formula, space group, functional, result, experiment
Al2Ba4NaB8O18Br3, "P42nm, tetragonal", r2SCAN shifted to the HSE06 gap, "n⊥c (λ = 589 nm) 1.72; n (E ∥ c, λ = 589 nm) 1.73", -
ordered Ba0.5Sr0.25Ca0.25S, "P2/m, monoclinic", r2SCAN+rVV10 shifted to the HSE06 gap, refractive index nb at 589 nm 2.21; a-axis refractive index at 589 nm 2.21; index of refraction at 589 nm for light polarized perpendicular to the ab-plane 2.22, -
AgCmSe2, P-421m, r2SCAN+rVV10 shifted to the HSE06 gap, "n⊥c (λ = 589 nm) 3.21; n (E ∥ c, λ = 589 nm) 3.19", -
Sm(NO3)3·6H2O, "P-1, triclinic", r2SCAN+rVV10 shifted to the HSE06 gap, real part of the refractive index at 589 nm with the electric field 37° off the a axis 1.54; index of refraction at 589 nm for light polarized 8° from the c-axis 1.58; refractive index at 589 nm for light polarized at 24° to b 1.67, -
PaY3K3S8, "R-3m, rhombohedral", r2SCAN+rVV10 shifted to the HSE06 gap, "n⊥c (λ = 589 nm) 2.33; n (E ∥ c, λ = 589 nm) 2.04", -
Ga6ZnSr5S15, "Ama2, orthorhombic", r2SCAN shifted to the HSE06 gap, "a-axis refractive index at 589 nm 2.31; refractive index nb at 589 nm 2.30; n (E ∥ c, λ = 589 nm) 2.30", -
K2AcNpTe4, P2/m, r2SCAN+rVV10 shifted to the HSE06 gap, index of refraction at 589 nm for light polarized perpendicular to the ab-plane 2.45; refractive index nb at 589 nm 2.73; a-axis refractive index at 589 nm 2.83, -
barium carbonate, "C2/m, monoclinic", r2SCAN shifted to the HSE06 gap, "refractive index (589 nm, nearly ⊥ bc plane) 1.55; refractive index nb at 589 nm 1.69; index of refraction at 589 nm for light polarized 9° from the c-axis 1.71", BaCO3 (Pnma): refractive index = 1.6 (pigment)
AgMnVO4, Pnma, r2SCAN+U shifted to the HSE06 gap, "a-axis refractive index at 589 nm 2.31; refractive index nb at 589 nm 2.40; n (E ∥ c, λ = 589 nm) 2.37", -
C5H5CuN6O, "P21/c, monoclinic", r2SCAN+rVV10 shifted to the HSE06 gap, index of refraction at 589 nm for light polarized 21° from the c-axis 1.80; refractive index nb at 589 nm 2.08; real part of the refractive index at 589 nm with the electric field 30° off the a axis 2.37, -
C7H19Cl2CuN3, "P-1, triclinic", r2SCAN+rVV10 shifted to the HSE06 gap, "refractive index (589 nm, nearly ⊥ bc plane) 1.64; index of refraction at 589 nm for light polarized 8° from the c-axis 1.67; refractive index at 589 nm for light polarized at 3° to b 1.73", -
MnCs2P2O7, "Pnma, orthorhombic", r2SCAN+U shifted to the HSE06 gap, "a-axis refractive index at 589 nm 1.59; refractive index nb at 589 nm 1.60; n (E ∥ c, λ = 589 nm) 1.61", -